crystal; system; theory; remark; electric quadrupole coupling constant C_Q of the O-17 nucleus [MHz]
InGaZnO₄ (amorphous, low density, 5.53 g/cm³); "O atom (bonded to 2 Ga and 1 Zn; to 1 In, 2 Ga and 1 Zn without the defect; 2.96 Å from the defect) at interstitial H (charge -1; as a hydroxyl; nearest metals Zn at 2.4 Å, Zn at 2.5 Å, Zn at 2.6 Å, In at 3.3 Å and Ga at 3.4 Å)"; HSE06 on r2SCAN geometries; "such values missed their lab check; a learned potential made the glass; it may ionize in a larger cell; metals trap two of the electrons, and in HSE06 such forms are almost never as stable as charge +1; includes a lasting rearrangement of the glass"; 5.92